First-principles data

r²SCAN+rVV10 run on short-circuited Cr(001)/PbTiO₃(001)/Cr(001) capacitor with a tetragonal P4mm film, 16 cation planes thick, ending in TiO2 below and PbO above, bcc Cr strained to fit the film, abrupt single-domain model, polarized away from the top interface (remark: the same calculation in HSE06 missed its lab check; sensitive to the k-mesh; carriers spilled into the film in r2SCAN+rVV10, so barriers and fields reflect a pinned band edge, not the interface) finished: φ_Bn at the interface where P points from the electrode into the film = -0.10 eV, electron barrier height for polarization directed toward the interface = -0.17 eV, Φ_p (P pointing away from the interface) = 2.12 eV, φ_Bp at the interface where P points from the film into the electrode = 2.19 eV
r²SCAN+rVV10//rev-vdW-DF2 run on the reaction cyclo[CH2CH2CH2CH2CH2CH2CHCH]* → cyclo[CH2CH2CH2CHCH2CH2CHCH]* + H* on Al/Cu-terminated θ-CuAl2(101) (remark: the same calculation in rev-vdW-DF2 missed its lab check) finished: forward barrier E_a,fwd, referenced to the adsorbed reactant = 1.63 eV, saddle-point energy with respect to the gaseous reactant = 0.81 eV
HISS run on interstitial H near the interface of HfO2 on Ga-terminated GaAs(001), 5.4 Å into the GaAs from interface 2, the lower cation-terminated (001) face of GaAs against HfO2, bonded to 1 As + 1 Ga at charge +1, bonded to 1 Ga at charge -1 (remark: one site in one model; a metastable level in HSE06; its depth differs with its charge; the same calculation in HSE06 missed its lab check) finished: energy of the 0/-1 transition level relative to the valence-band edge of GaAs = 0.72 eV
r²SCAN+rVV10 run on Ir(111) surface with a 1/4 ML (2×2) oxygen overlayer in fcc hollow sites, Cl atom (bonded to Si, and to Ir of the surface) of intact adsorbed SiH3Cl, surface concentration Γ = 0.98 nm⁻² (remark: at best metastable, as a reacted form is lower) finished: Cl–Si bond length = 2.11 Å, interatomic distance of the Cl-Ir bond (adsorbate to substrate) = 2.55 Å, height relative to the topmost heavy atom of the surface before adsorption = 1.4 Å
r²SCAN+rVV10 run on HfO₂:La (Pca2₁, 12.5% cation-site substitution, 3.12% of O sites vacant for charge balance), (001) epitaxial film, biaxial strain of 0%, alloy modelled by one Hf₂₈La₄O₆₂ SQS, spatially uniform switching by oxygen transit through the metal planes, via Pbcm (remark: not checked against measurements; includes an atom's hop to another site) finished: ferroelectric switching barrier = 187.1 meV per formula unit, ΔE between final and initial polarization states, E_final − E_initial, with dopants kept on their original sites = 57.3 meV per formula unit, ½ΔP on switching, c-axis component = 73.7 μC/cm²
DFT (PBEsol) run on AlIr (space group No. 221), nitrogen interstitial defect paired with an aluminum monovacancy (remark: not checked against measurements; a lower pair with a displaced host atom isn't counted; only metastable, as the same atoms are lower as a pair) finished: formation energy relative to the most stable N site in the extreme Ir-rich limit, where a native defect has zero formation energy = 2.66 eV, formation energy relative to the most stable N site in the extreme Al-rich limit, where a native defect has zero formation energy = 2.99 eV, formation energy above that of the most favorable N site, for chemical potentials at the middle of their allowed range = 2.83 eV
hybrid DFT (HSE06) run on HfO₂/SiO₂:N/Si(001), Hf atom (bonded to 5 O at 1.89 to 2.25 Å; 3.3 Å into the amorphous HfO2 from the SiO2/HfO2 interface nearest the channel's lower face) in a stack (remark: one small model of the interface) finished: q_IAO(Hf) in the ground state = 1.58 e
DD-r²SCAN run on aluminum nitride (AlN), oxygen interstitial defect, net spin moment: 0 μB for charge 0, 1 μB for charge -1 (remark: one charge is never the lowest (negative U)) finished: configuration coordinate displacement ΔQ for the 0/-1 transition = 4.51 amu^½ Å, maximum atomic displacement between charge states 0 and -1 = 0.82 Å
ωB97X-D3(BJ) run on gas-phase protolysis Pt(acac)2 + H2O2 → Pt(acac)(OOH) + Hacac, Hacac: acetylacetone (enol), acac: acetylacetonate finished: molar reaction entropy Δ_rS at T = 298 K and p = 1 bar = 40.7 J/(mol K), reaction zero-point energy change ΔE_ZPE = 0.7 kJ mol⁻¹
r²SCAN ΔSCF run on a-InGaZnO (In:Ga:Zn = 3:2:1), In atom (with a share of the trapped electrons; neighbours O at 2.15, 2.24 and 2.32 Å; nearest metal Ga at 2.67 Å; 4.01 Å from the defect) at interstitial H (charge -1; as a hydroxyl; nearest metals Ga at 2.4 Å, In at 2.7 Å, Ga at 2.8 Å, Ga at 3.0 Å and Ga at 3.0 Å) (remark: not checked against measurements; a learned potential made the glass; metals trap two of the electrons, and in HSE06 such forms are almost never as stable as charge +1; without the cell's charged background, about 0.2 eV higher per unit of positive charge) finished: ΔE_B(In 3d) with respect to the pristine-film In average = -0.32 eV
LAK on r²SCAN geometries run on a-InGaZnO (In:Ga:Zn = 2:3:1), Ga atom (with a share of the trapped electrons; neighbours O at 1.88, 1.90 and 1.91 Å; nearest metal Ga at 2.38 Å; 2.33 Å from the defect) at interstitial H (charge -1; as a hydroxyl; nearest metals Ga at 2.1 Å, Ga at 2.3 Å, In at 2.4 Å, Zn at 2.7 Å and Zn at 3.2 Å) (remark: such values missed their lab check; a learned potential made the glass; the structure isn't a minimum in HSE06; metals trap two of the electrons, and in HSE06 such forms are almost never as stable as charge +1) finished: C_Q (e²qQ/h) of ⁷¹Ga = -25.1 MHz, η (EFG) = 0.72
r²SCAN-D4/SMD//B3LYP-D4 run on cleavage of the Si–N bond of the silicon nitride cluster model SiF₃-N(SiH₃)₂ by HF in aqueous solution, associative attack at 1 molar etchant, with 4 more water molecules included explicitly (remark: this method missed its lab check) finished: G(TS4) − G(separated reactants) for Si-N cleavage at 25 °C = -22.9 kJ mol⁻¹, free energy of the product complex with respect to the isolated reactants at 25 °C = -29.8 kJ mol⁻¹
DD-RSH-CAM run on wurtzite cadmium sulphide (space group No. 186), strontium substitutional on cadmium (remark: a further charge may be stable) finished: single stable charge state of the dopant = 0.00 e
DFT (r2SCAN) run on a-InGaZnO (In:Ga:Zn = 2:1:3), In atom (bonded to 5 O; 2.91 Å from the defect) at interstitial H (charge +1; as a hydroxyl; nearest metals Ga at 2.5 Å, In at 2.5 Å, Ga at 2.8 Å, Zn at 2.9 Å and In at 2.9 Å) (remark: such values missed their lab check, which had only other elements; a learned potential made the glass; the sign means little, as η is near 1) finished: C_Q(¹¹⁵In) = 279 MHz, η (EFG) = 0.90
r²SCAN with semicore states run on non-crystalline InGaZnO₄ formed by cooling at 3 kelvin per picosecond, Ga atom (bonded to 4 O at 1.81 to 1.96 Å), quenched sample no. 6, free of defects (remark: such values missed their lab check; a learned potential made the glass) finished: C_Q (e²qQ/h) of ⁷¹Ga = -28.9 MHz
DFT (r2SCAN) run on monoclinic HfO2 (space group P21/c), Sn on Hf's site next to Ti on Hf's site, charge 0, atom: Ti with 7 O at 1.90 to 2.31 Å, part of the defect finished: ground-state q_Bader(Ti) = 2.32 e
DFT (PBEsol) run on SiO₂(101) (α-cristobalite, 4.9 single silanols/nm²), band of the scissor of CH2 bonded to C and Mo (one mode per cell) at the reacting site after the step O-MoCl4* + AlEt3 → O-MoEtCl3* + AlEt2Cl (earlier: MoCl5 binds at O-H and loses Cl as HCl), cell area 1.6 nm² (remark: such values missed their lab check in r2SCAN+rVV10; another conformer than in r2SCAN+rVV10; the product may have lower forms) finished: harmonic wavenumber = 1355 1/cm
RPBE on rescaled r²SCAN geometries run on diplatinum silicide (Pt₂Si) (space group No. 139), unsupported 1.29-nm-thick nanosheet with (001) faces, made, 9 atomic planes, top and bottom surfaces terminated by silicon finished: DOS at E_F = 0.260 states/(eV atom)
DFT (r2SCAN) run on amorphous ternary oxide containing indium and gallium in a mole ratio of 1 to 2, O atom (bonded to 3 In; 3.99 Å from the defect) at interstitial H (charge +1; as a hydroxyl; nearest metals Ga at 2.4 Å, In at 2.8 Å, Ga at 2.8 Å, In at 3.0 Å and Ga at 3.1 Å) (remark: not checked against measurements; a learned potential made the glass; without the cell's charged background, about 0.2 eV higher per unit of positive charge; with the core hole its sign may differ) finished: O 1s binding energy shift in the initial-state approximation, relative to the O mean in the pristine film = 0.25 eV, O 1s binding energy shift in the initial-state approximation, relative to the same atom without the defect = 0.07 eV
DFT (r2SCAN) run on Si at the coincidence interface of Ir(111) with β-Si3N4(0001), one solute atom per 1.60 nm², matched at 25:3 surface cells, rotated by 30°, Si3N4 strained by 3.2% and 3.2% (remark: not checked against measurements; an idealized interface, with no sites tried inside the Si3N4; the fracture surfaces are metastable; includes a transfer of charge that parted faces wouldn't have) finished: solute segregation energy to the free Si₃N₄ fracture surface relative to a substitutional site in bulk Ir (negative if bound) = 0.32 eV
RPBE//rev-vdW-DF2 run on the reaction Ti(CH3)2Cp2(g) + 2 SiH3CH3(g) → TiSi2(s) + 2 CpH(g) + 4 CH4(g) (remark: this method missed its lab check, putting depositions too far uphill) finished: electronic reaction energy ΔE_r = -2.54 eV, free energy change of the reaction at 200 °C, 1 bar of each gas = -4.05 eV, free energy change of the reaction at 300 °C, 1 bar of each gas = -4.42 eV, free energy change of the reaction at 400 °C, 1 bar of each gas = -4.77 eV
r²SCAN+rVV10 on rev-vdW-DF2 geometries run on clean alpha-Al₂O₃ (0001), ordered monolayer of the carboxylic acid C8H8O2 (R-COOH → RCOO* + H*, R = benzyl, H* on a surface anion), coverage 5.11 molecules nm⁻², 2 per surface cell (remark: this kind of calculation missed its lab check; such changes were mostly too negative; includes a rearrangement of the surface) finished: change in work function after coating, taken as the vacuum-level step with band bending neglected = -0.78 eV
PBEsol ΔSCF on r²SCAN+rVV10 geometries run on Si(100)-(2×1) with the dangling bond of every dimer atom saturated by one F, Zr atom (bonded to 3 N and 5 C, and to F of the surface) of intact adsorbed ZrCp(NMe2)3, surface concentration Γ = 0.85 nm⁻² (remark: its lab check passed, but had no case like this; its calibration, in a metal, may not carry over; at best metastable, as a reacted form is lower; less sure for a transition metal in a compound) finished: Zr 3d5/2 binding energy (referenced to the vacuum level of the adsorbate-free surface, calibrated to one measured line) = 186.46 eV
HSE06 on r²SCAN geometries run on amorphous ternary oxide containing gallium and zinc in a mole ratio of 5 to 1, Ga atom (bonded to 4 O; 3.31 Å from the defect) at interstitial H (charge -1; as H on metal; nearest metals Ga at 1.5 Å, Zn at 2.0 Å, Ga at 3.0 Å, Ga at 3.3 Å and Ga at 3.3 Å) (remark: such values missed their lab check; a learned potential made the glass; usually not the lowest form at this charge; includes a lasting rearrangement of the glass) finished: C_Q (e²qQ/h) of ⁷¹Ga = -17.5 MHz
PBEsol at r²SCAN's lattice run on rutile stannic oxide, nitrogen substitutional on oxygen paired with a hydrogen interstitial defect, Cs geometry, charge q = 0 finished: H-N bond distance at the defect site = 1.040 Å, H...O separation between the hydrogen of the defect and the closest acceptor it points towards = 2.058 Å
LDA on r²SCAN+rVV10 geometries run on a shorted capacitor of polar (Pca21) Hf0.5Zr0.5O2 (001) between Mo(110) electrodes, 8 cation planes thick, ordered alloy, bcc Mo strained to fit the film, abrupt single-domain model, polarization counted from cubic fluorite, with Sc in place of all the outermost cations and 1/2 O removed for each outermost cation at its top interface, polarized away from the top interface (remark: not checked against measurements) finished: top-contact Schottky barrier for electrons minus that of the stoichiometric contact = 0.90 eV
DFT (r2SCAN) run on β-silicon nitride, oxygen substitutional on nitrogen paired with a nitrogen monovacancy, N sites with 3 Si ligands, mean bond length 1.73 Å, and 3 Si ligands, mean bond length 1.74 Å, net spin moment 1 μB when the charge is -1 and 0 μB when it is -2 (remark: from an extrapolated curve; such barriers missed their lab check, and real ones can be far lower) finished: classical barrier for hole capture at charge state -2 (configuration-coordinate diagram) = 1.76 eV
binary-encounter-Bethe (BEB) theory on G0W0 levels//ωB97X-D3(BJ) run on gaseous PtOF2, name: difluorooxoplatinum (remark: not checked against measurements) finished: electron-impact TICS at 12 eV = 0.0203 Å², electron-impact TICS at 15 eV = 0.491 Å², electron-impact TICS at 20 eV = 2.17 Å², electron-impact TICS at 30 eV = 5.03 Å², electron-impact TICS at 50 eV = 7.85 Å², electron-impact TICS at 70 eV = 8.90 Å²
PBE0-D3(BJ) on r²SCAN+rVV10 geometries run on a-SiOₓ (x = 1.75, Si₄₀O₇₀ model), one HF molecule, at one cell's bottleneck, in a ring of 8 Si and 7 O atoms, centred 2.09 Å from the nearest atom of the undisturbed glass, closest contact H to O 1.57 Å (remark: not checked against measurements; the glass is a bond-switching model; one of the path's saddles is unconfirmed, so the barrier may be too low) finished: permeation energy barrier ΔE_perm (top of the easiest pathway through the glass, with the free gas as zero) = 0.30 eV, diffusion energy barrier ΔE_diff (top of the easiest pathway through the glass, with the lowest-energy site as zero) = 0.71 eV
DFT (r2SCAN) run on hafnium monocarbide (HfC) (space group No. 225), magnesium diffusion by exchange with a vacancy, on the Hf sublattice, in a pair with one Hf vacancy (remark: not checked against measurements) finished: solute–vacancy binding energy (positive = attractive) = 1.59 eV
DD-PBE0 on HSE06 geometries run on 4H-SiC (space group P63mc), vanadium (V, which isn't a vacancy) on Si's site next to interstitial H, 4H polytype, charge +1, spin 1/2, on the quasi-cubic site of Si, about C1 symmetry, nucleus: Si with 4 C at 1.85 to 1.95 Å and 1 V at 2.62 Å, 2.62 Å from the atom with the most spin (remark: the isotropic part lacks core polarization) finished: ²⁹Si Fermi contact term = -35.1 MHz, axial component b of the ²⁹Si hyperfine tensor (A∥ = a + 2b) = -1.15 MHz
r²SCAN on HSE06 geometries run on zinc(II) oxide (ZnO), platinum substitutional on zinc, charge -1, spin 1/2, about Cs symmetry, nucleus: Zn with 4 O at 1.95 to 2.02 Å, 3.73 Å from the atom with the most spin (remark: the isotropic part lacks core polarization) finished: ⁶⁷Zn Fermi contact parameter a = 8.31 MHz, axial hyperfine parameter b(⁶⁷Zn) (where A∥ = a + 2b) = 0.85 MHz